Simulation summary

CuSnF6 [P-1], -4.5% uniaxial strain along [010], other dimensions held
functional: DFT (PBEsol)
wavenumber of the lowest-lying optical phonon at the Brillouin zone centre (negative if imaginary): 108.4 1/cm

CrAlF6 [R-3]
functional: DFT (r2SCAN)
wavenumber of the lowest-lying optical phonon at the Brillouin zone centre (negative if imaginary): 140.5 1/cm

tetragonal cesium aluminum telluride (CsAlTe2) [I4/mcm]
functional: PET-MAD-S 1.6 (machine-learned potential)
wavenumber of the lowest-lying optical phonon at the Brillouin zone centre (negative if imaginary): 39.06 1/cm
average lattice thermal conductivity at 300 K: 1.398 W/m·K
phonon thermal conductivity κph in the plane normal to c at 300 K: 0.646 W/m·K
c-axis component of the lattice thermal conductivity tensor at 300 K: 2.902 W/m·K
orientation-averaged phonon thermal conductivity at 300 K for isotopically pure material: 1.409 W/m·K

tetragonal titanium tin oxide (TiSnO4) [I-4m2]
functional: DFT (r2SCAN)
wavenumber of the lowest-lying optical phonon at the Brillouin zone centre (negative if imaginary): 101.1 1/cm
direction-averaged optical dielectric constant: 4.833
isotropically averaged refractive index n(λ → ∞): 2.198
Δn (ne − no): -0.060